Calculated properties

[HSE06-D3(BJ)//r2SCAN+rVV10 with a ωB97M-V cluster correction] bare α-quartz SiO2(0001), closed by siloxane bridges, etch step (*O)3SiF + HF(g) → (*O)2SiF2 + *OH (HF breaking the Si-O back bond; once the site has reacted with 1 HF), 1.44 nm² cell (remark: not checked against measurements): adsorption energy before reaction (negative if bound) = -0.29 eV, reaction energy (from the separated reactants to the product) = 0.21 eV
[rev-vdW-DF2//r2SCAN+rVV10] bare (11-20) face of GaN, reaction B(C2H5)3(g) → B(C2H5)2* + C2H5* (dissociative adsorption; B(C2H5)2 goes to the N atom and C2H5 to the Ga atom) at two bonded surface atoms (bare Ga and bare N), 1.14 nm² cell (remark: not checked against measurements): adsorption energy before reaction (negative if bound) = -1.57 eV, reaction energy (from the separated reactants to the product) = -2.16 eV
[RPBE//r2SCAN+rVV10] silicon (100) surface in the 2×1 reconstruction with one chlorine atom at each end of every dimer, etch step (*Si)2(*SiCl)SiCl + CF3(g) → (*Si)2SiCl(CF3) + *SiCl• (CF3• breaking the Si-Si dimer bond), 1.18 nm² cell (remark: not checked against measurements): adsorption energy before reaction (negative if bound) = 0.09 eV, reaction energy (from the separated reactants to the product) = 0.85 eV
[HSE06-D3(BJ)//r2SCAN+rVV10] Ge(110):H (1 H per top Ge), etch step (*Ge)(*GeH)2Ge• + Br2(g) → (*Ge)(*GeH)2GeBr + Br(g) (the dangling bond taking Br from Br2), 1.36 nm² cell (remark: not checked against measurements; without the halogen atom's spin-orbit coupling): adsorption energy before reaction (negative if bound) = -0.49 eV, reaction energy (from the separated reactants to the separated products) = -1.20 eV
[HSE06-D3(BJ)//r2SCAN+rVV10] hydroxylated monoclinic HfO2(-111) with 2.3 terminal and 2.3 bridging OH/nm², reaction O-H* + CoCp2 → O-Co(C5H5)* + CpH (first ligand exchange), 1.31 nm² cell (remark: not checked against measurements): adsorption energy before reaction (negative if bound) = -1.03 eV, reaction energy (from the separated reactants to the separated products, at the best site found) = -0.17 eV, reaction energy (from the separated reactants to the adsorbed products, before desorption) = -0.15 eV
[rev-vdW-DF2//r2SCAN+rVV10] bare Al(111), reaction Ru(dmbd)(CO)3 → Ru(dmbd)(CO)2* + CO* (dissociative adsorption; dmbd = 2,3-dimethylbutadiene), 1.10 nm² cell (remark: not checked against measurements; a bond of the adsorbed molecule has already changed): adsorption energy before reaction (negative if bound) = -0.44 eV
[RPBE//r2SCAN+rVV10] hydroxylated rutile SnO2(110), with 4.7 terminal OH and 4.7 bridging OH per nm², reaction O-Ga(NMe2)2* + H2O → O-Ga(NMe2)(OH)* + HNMe2 (co-reactant's ligand exchange; following O-H* + Ga(NMe2)3 → O-Ga(NMe2)2* + HNMe2; the grafted Ga is bonded to one O and one OH of the surface), 1.29 nm² cell (remark: not checked against measurements; a structure isn't fully relaxed; charge probably enters the slab's conduction band, so it's sensitive to the k-mesh and method; other bonds change too; sensitive to the slab's thickness; the reference surface relaxed to a lower form; the starting surface has a lower form; the surface rearranged as it relaxed): adsorption energy before reaction (negative if bound) = 0.18 eV
[rev-vdW-DF2//r2SCAN+rVV10] β-ZrF4(100) slab, ligand transfer F* + HBr → Br* + HF, which hands Br to a top Zr atom (originally bonded to 6 F), 1.54 nm² cell (remark: not checked against measurements): adsorption energy before reaction (negative if bound) = -0.46 eV, reaction energy (from the separated reactants to the separated products) = 0.28 eV, reaction energy (from the separated reactants to the adsorbed products, before desorption) = -0.09 eV, desorption energy of the gaseous product = 0.36 eV
[RPBE//r2SCAN+rVV10] H-covered InN(0001) surface, reaction N2H4(g) + H* → N2H3* + H2(g) (exchange with a surface group; the molecule's H atom bonds to the surface group's H atom, and the rest of the molecule stays on the surface) at a surface In atom, H on three top atoms in four, 1.30 nm² cell (remark: not checked against measurements; other bonds change too): adsorption energy before reaction (negative if bound) = -0.97 eV, reaction energy (from the separated reactants to the separated products) = -0.46 eV, reaction energy (from the separated reactants to the adsorbed products, before desorption) = -0.25 eV, desorption energy of the gaseous product = -0.22 eV
[HSE06-D3(BJ)//r2SCAN+rVV10] β-Si3N4(0001) with 6.0 NH2 and 6.0 NH per nm², etch step (*N)2(*NH)Ge(NH2) + HCl(g) → (*N)2(*NH)GeCl + NH3(g) (HCl replacing NH2; Ge in place of the reacting Si atom), 1.50 nm² cell (remark: not checked against measurements; a proton is already shared or passed in the adsorbed state): adsorption energy before reaction (negative if bound) = -1.11 eV
[RPBE//r2SCAN+rVV10] hydroxylated α-Al2O3(0001), with 15.3 bridging OH per nm², reaction Fe(CO)5 → Fe(CO)4* + CO (neutral ligand's displacement), 1.37 nm² cell (remark: not checked against measurements): adsorption energy before reaction (negative if bound) = 0.35 eV, reaction energy (from the separated reactants to the separated products) = 1.63 eV, reaction energy (from the separated reactants to the adsorbed products, before desorption) = 1.70 eV, desorption energy of the gaseous product = -0.07 eV
[ωB97M-V//r2SCAN+rVV10] Si0.5Ge0.5(100) 2×1 with a single F bonded to each dimer atom, etch step (*Si)2(*SiF)GeF + HF(g) → (*Si)2GeF2 + *SiHF (HF breaking the Ge-Si dimer bond), at a site where one Ge atom starts bonded to F at 1.74, Si at 2.40, Si at 2.41, Si at 2.46 Å, 1.22 nm² cell (remark: not checked against measurements; one random arrangement of the alloy): adsorption energy before reaction (negative if bound) = -0.56 eV
[HSE06-D3(BJ)//r2SCAN+rVV10] (100) LiF, ligand transfer F* + BF2Cl → Cl* + BF3, which hands Cl to a top Li atom (originally bonded to 5 F), 1.18 nm² cell (remark: not checked against measurements): adsorption energy before reaction (negative if bound) = -1.02 eV, reaction energy (from the separated reactants to the adsorbed products, before desorption) = 0.18 eV, reaction energy (from the separated reactants to the separated products, in the surface's lowest form found) = -0.51 eV
[rev-vdW-DF2//r2SCAN+rVV10] uncovered InP (110) crystal face, etch step *In + *PH2 + HF(g) → *In-F + PH3(g) (HF turning PH2 into PH3; once the site has reacted with 2 HF), 1.47 nm² cell (remark: not checked against measurements): adsorption energy before reaction (negative if bound) = -0.61 eV, reaction energy (from the separated reactants to the separated products) = 0.40 eV, reaction energy (from the separated reactants to the adsorbed products, before desorption) = -0.66 eV
[HSE06-D3(BJ)//r2SCAN+rVV10 with a ωB97M-V cluster correction] H-terminated 4H-SiC(0001) (one H per surface Si atom), etch step (*C)3Si• + CF4(g) → (*C)3SiF + CF3(g) (the dangling bond taking F from CF4), 0.98 nm² cell (remark: not checked against measurements; on the hexagonally stacked one of this polytype's two terraces): adsorption energy before reaction (negative if bound) = -0.11 eV, reaction energy (from the separated reactants to the separated products) = -1.16 eV, reaction energy (from the separated reactants to the adsorbed products, before desorption) = -1.31 eV, desorption energy of the gaseous product = 0.16 eV
[RPBE//r2SCAN+rVV10] sphalerite-type ZnS(110), clean surface, etch step *Zn + *SH + HBr(g) → *Zn-Br + H2S(g) (HBr turning SH into H2S; once the site has reacted with 1 HBr), 1.22 nm² cell (remark: not checked against measurements): adsorption energy before reaction (negative if bound) = -0.09 eV, reaction energy (from the separated reactants to the separated products) = -0.25 eV, reaction energy (from the separated reactants to the adsorbed products, before desorption) = -0.64 eV, desorption energy of the gaseous product = 0.39 eV
[HSE06-D3(BJ)//r2SCAN+rVV10] CoCl2(10-14) + 1 CoCl2 unit, ligand transfer Cl* + H(Me2amd) → Me2amd* + HCl (Me2amd = N,N'-dimethylacetamidinate), which hands Me2amd to the added Co atom (originally bonded to 4 Cl), 1.49 nm² cell (remark: not checked against measurements): adsorption energy before reaction (negative if bound) = -2.20 eV, reaction energy (from the separated reactants to the separated products) = -0.30 eV, reaction energy (from the separated reactants to the adsorbed products, before desorption) = -0.89 eV, desorption energy of the gaseous product = 0.59 eV
[RPBE//r2SCAN+rVV10] AlN(0001)-2×2, N adatom structure, H-covered, reaction GaCl3(g) + H* → GaCl2* + HCl(g) (exchange with a surface group; the molecule's Cl atom bonds to the surface group's H atom, and the rest of the molecule stays on the surface) at a surface N adatom, 1.00 nm² cell (remark: not checked against measurements): adsorption energy before reaction (negative if bound) = -0.41 eV, reaction energy (from the separated reactants to the separated products) = 0.79 eV
[rev-vdW-DF2//r2SCAN+rVV10] bare (111)B face of GaAs reconstructed with 2×2 periodicity, reaction Zn(C2H5)2(g) → ZnC2H5* + C2H5* (dissociative adsorption) at two atoms of one trimer (bare As and bare As), 1.66 nm² cell (remark: not checked against measurements): adsorption energy before reaction (negative if bound) = -0.40 eV, reaction energy (from the separated reactants to the product) = -1.01 eV
[ωB97M-V//r2SCAN+rVV10] α-AlF3(01-12) with one added AlF3 unit, ligand transfer F* + BCl3 → Cl* + BFCl2, which hands Cl to the added Al atom (originally bonded to 5 F; already with 1 Cl in place of as many F), 1.92 nm² cell (remark: not checked against measurements): adsorption energy before reaction (negative if bound) = -1.11 eV, reaction energy (from the separated reactants to the separated products) = -0.10 eV, reaction energy (from the separated reactants to the adsorbed products, before desorption) = -0.74 eV, desorption energy of the gaseous product = 0.65 eV
[r2SCAN+rVV10] diamond(100)-(2×1):H, one H per dimer carbon atom, etch step (*C)2(*CH)CH + H2O(g) → (*C)(*CH)CH(OH) + *CH (H2O breaking the C-C back bond), 1.01 nm² cell (remark: not checked against measurements): adsorption energy before reaction (negative if bound) = -0.14 eV, reaction energy (from the separated reactants to the product) = 3.49 eV
[rev-vdW-DF2//r2SCAN+rVV10] Ge(001) surface with a 2×1 surface unit cell and Cl termination, reaction PH3(g) + Cl* → PH2* + HCl(g) (exchange with a surface group; the two bonds swap partners) at a surface Sn atom next to Ge, 2.56 nm² cell (remark: not checked against measurements): adsorption energy before reaction (negative if bound) = -0.25 eV, reaction energy (from the separated reactants to the separated products) = 0.14 eV, reaction energy (from the separated reactants to the adsorbed products, before desorption) = 0.09 eV, desorption energy of the gaseous product = 0.05 eV
[rev-vdW-DF2//r2SCAN+rVV10] hydroxylated monoclinic ZrO2(001), with 7.5 bridging OH per nm², reaction O-Ti(NMe2)3* + H2O → O-Ti(NMe2)2(OH)* + HNMe2 (co-reactant's ligand exchange; following O-H* + Ti(NMe2)4 → O-Ti(NMe2)3* + HNMe2; the grafted Ti is bonded to two O and one OH of the surface), 1.07 nm² cell (remark: not checked against measurements): adsorption energy before reaction (negative if bound) = -0.79 eV, reaction energy (from the separated reactants to the separated products) = -0.57 eV, reaction energy (from the separated reactants to the separated products, at the best site found) = -0.85 eV, reaction energy (from the separated reactants to the adsorbed products, before desorption) = -1.52 eV, desorption energy of the gaseous product = 0.96 eV
[RPBE//r2SCAN+rVV10] bare NiO(100), etch step CH3F(g) → CH3 (on 1 Ni) + F (on 1 Ni) (CH3F breaking its C-F bond), 1.38 nm² cell (remark: not checked against measurements; no Hubbard U): adsorption energy before reaction (negative if bound) = 0.15 eV, reaction energy (from the separated reactants to the product) = 0.54 eV